Simulation summary

4-layer MoS₂ with AbA BcB CbC BcB stacking (sites lettered from the bottom, anions in capitals) was studied in rev-vdW-DF2 with spin-orbit coupling (remark: not checked against measurements), where its Γ-point valence band edge referenced to the upper vacuum level equals -5.568 eV, its VBM weight on layer 1 from the bottom equals 10 %, its VBM weight on layer 2 from the bottom equals 41 %, its VBM weight on layer 3 from the bottom equals 40 %, its VBM weight on layer 4 from the bottom equals 10 % and its conduction band edge Ec at 0.53 of the Γ–K distance from the zone center, relative to the vacuum level on the upper side equals -4.595 eV.